With HSE, we obtain for KNaO [C2/c] a computed band gap of 2.87 eV.

Calculations on LiBeSi3N5 [P21] with GGA-PBE yield an E_form of -1.11 eV per atom.

Calculations on BeGa2Mn4Ti [#141] with r²SCAN yield a density of 6.46 g/cm³, a cohesive energy (E_coh) of 3.61 eV per atom and a N(EF) of 0.418 per eV per atom.

With r²SCAN, we obtain for Li3Mg2O6Ru [#12] an average volume per atom of 9.1 Å³ per atom.

Calculations on BeMgO2 [#33] with HSE yield a computed direct band gap of 6.55 eV.

With r²SCAN, we obtain for GdIn3O6 [#164] a largest atom-resolved magnetic moment of 6.86 μB, a net magnetization of 0.00 T and an E(lowest non-FM order) − E(FM) of -4 meV per magnetic atom.

With r²SCAN, we obtain for BeO6V2 [#122] an average volume per atom of 18.1 Å³ per atom.

Experimentally, Co2FeGa (Fm-3m) has a saturation moment per atom of 1.29 μB. Calculations on L21 Co2FeGa with r²SCAN yield a largest atom-resolved magnetic moment of 2.95 μB, a net magnetization of 1.32 T and a magnitude of the spin polarization at the Fermi level of 6 %.